Computed values

[HSE06 ΔSCF on r²SCAN+rVV10 geometries] α-cristobalite SiO₂(101) surface with 4.9 single silanol groups per nm², O atom (in Cl3HMoO; bonded to H and Mo; accepting an H bond from O, donating an H bond to O) of the adsorbed product of the step O-MoCl4* + H2O → O-MoCl3(OH)* + HCl (earlier: MoCl5 binds at O-H and loses Cl as HCl), coverage 0.61 per nm² (remark: its lab check passed, but had no case like this; the product may have lower forms): O 1s binding energy (referenced to the vacuum level of the adsorbate-free surface, calibrated to one measured line) = 537.82 eV, ΔE_B(O 1s) relative to the substrate line = -0.13 eV